Q: What does r2SCAN+rVV10 give for a Li atom occupying a Te lattice site (Li_Te) (3-fold site) in β-arsenic telluride (space group #166) (1 in 21)?
A: The lattice constant a is 4.048 Å, the lattice constant c is 29.55 Å, the mean distance from the doped site to its 3 nearest neighbours is 2.947 Å and the change in volume per atom is -1.099 %.

Task: estimate the r2SCAN meta-GGA result for Pd₄Mo (space group #87).
Answer: lattice constant a 6.206 Å and lattice constant c 3.845 Å

Q: What does r2SCAN meta-GGA give for an I atom occupying a Te lattice site (I_Te) in Zn₂Cd₂S₃Te (space group #160) (1 in 4)?
A: The lattice constant a is 4.070 Å, the lattice constant c is 41.49 Å, the mean distance from the doped site to its 4 nearest neighbours is 2.983 Å and the change in volume per atom is 1.313 %.

Q: What does r2SCAN meta-GGA give for Ge substituting for Ga (site 4 of 4) in Ga4Al2PSb5 (space group P3m1) (1 in 12)?
A: The lattice constant a is 4.265 Å, the lattice constant c is 21.02 Å, the mean distance from the doped site to its 4 nearest neighbours is 2.617 Å and the change in volume per atom is 0.390 %.

Q: What does r2SCAN meta-GGA give for Te substituting for Se (6-fold site) in Nb3Se4 (space group P63/m) (1 in 24)?
A: The lattice constant a is 10.16 Å, the lattice constant c is 3.497 Å, the mean distance from the doped site to its 6 nearest neighbours is 2.831 Å and the change in volume per atom is 1.372 %.

Task: estimate the r2SCAN meta-GGA result for a K atom occupying a Sr lattice site (K_Sr) (next to 1 Au and 2 Pd) in AuPd₅Sr₈ (space group #82) (1 in 16).
Answer: lattice constant a 9.435 Å, lattice constant c 9.390 Å, mean distance from the doped site to its 3 nearest neighbours 3.203 Å and change in volume per atom 0.081 %

Q: What does r2SCAN+rVV10 give for CdI2-type zirconium ditelluride?
A: The lattice constant a is 3.980 Å and the lattice constant c is 6.736 Å.
As measured, it has a = 3.952, c = 6.66 Å (hexagonal).

Q: What does r2SCAN meta-GGA give for S substituting for Se (5-fold site) in CaY6Se8 (space group Fm-3m) (12.5% S)?
A: The lattice constant a is 11.45 Å, the mean distance from the doped site to its 5 nearest neighbours is 2.793 Å and the change in volume per atom is -1.333 %.

Q: What does r2SCAN meta-GGA give for a Zr atom occupying a Hf lattice site (Zr_Hf) (3-fold site) in Bi₂Hf₄SbP (space group #164) (25% Zr)?
A: The lattice constant a is 3.971 Å, the lattice constant c is 13.63 Å, the mean distance from the doped site to its 3 nearest neighbours is 2.633 Å and the change in volume per atom is 1.017 %.

Q: What does r2SCAN meta-GGA give for PtLaSi₂ (space group #63)?
A: The lattice constant a is 4.361 Å, the lattice constant b is 16.92 Å and the lattice constant c is 4.268 Å.

Q: What does r2SCAN meta-GGA give for a Sn atom occupying an Al lattice site (Sn_Al) (site 3 of 4) in Al₈Hf₃Sc (space group #156) (1 in 24)?
A: The lattice constant a is 5.261 Å, the lattice constant c is 8.727 Å, the mean distance from the doped site to its 6 nearest neighbours is 2.737 Å and the change in volume per atom is 1.071 %.

Q: What does HSE06 hybrid DFT give for an Ir atom occupying a Ge lattice site (Ir_Ge) in hafnium germanate (HfGeO₄) (space group #88) (12.5% Ir)?
A: The lattice constant a is 4.878 Å, the lattice constant c is 10.49 Å, the mean distance from the doped site to its 4 nearest neighbours is 1.938 Å and the change in volume per atom is 0.793 %.